Within r2SCAN+rVV10, the reaction O-H* + HfCl4 → O-HfCl3* + HCl at a full inhibitor layer of (dimethylamino)trimethylsilane (bound by SiMe3(NMe2) + H* → SiC3H9* + C2H7N; 2.7 per nm²), less one molecule per cell, on amorphous MoO3 with 4.1 OH per nm² (a model of molybdenum's native oxide) (1.46 nm² cell) (remark: not checked against measurements; a surface atom is drawn up, over an unknown barrier; an unconfirmed saddle; one patch of a glass that a learned potential made) is found to have a transition-state energy (relative to the separated reactants) of -0.49 eV, an activation barrier (from the adsorbed state) of 0.69 eV and a shift of the transition-state energy by the inhibitor (inhibited less uninhibited surface, each at its best site) of 0.19 eV.
Within PBEsol, O-vacancy-assisted migration of O-site C in alpha-Al₂O₃ (path: the lowest for long-range travel, charge 0) (remark: a rival form or path lies close; not checked against measurements) is found to have a migration volume (positive if pressure raises the barrier) of 3.7 Å³, a slope of the migration barrier with tensile biaxial strain in the (001) plane of -370 meV/%, a slope of the migration barrier with tensile strain under uniaxial stress along [100] (minimum over orientations) of -231 meV/% and a slope of the migration barrier with tensile strain under uniaxial stress along [100] (maximum over orientations) of 0 meV/%.